Computed values

Experiment gives CsPbBr3 (Pm-3m) a = 5.874 Å (cubic perovskite). Experiment gives CsPbBr3 (orthorhombic, Pnma) a density of 4.87 g/cm³ (300 K). With r²SCAN, we obtain for alpha-cesium lead bromide a crystal density of 4.583 g/cm³, an average nearest-neighbor distance of 3.218 Å, a length of lattice vector a of 5.944 Å and a ⟨d⟩ from the Br site to its 2 NNs of 2.972 Å. With TPSS, we obtain for Hf3Zr2CN4 [R3m] (remark: doubtful) a DOS near E_F (about ±0.2 eV) of 0.314 states/eV per atom. Calculations on CdHgAsI [R3m] with GGA-PBE yield a cell volume per atom of 35.4 Å³ per atom. Calculations on Li₂MgPb [Fm-3m, cubic] with GGA-PBE yield a frequency of the lowest Γ-point optical mode (negative values denote imaginary frequencies) of 125.8 1/cm.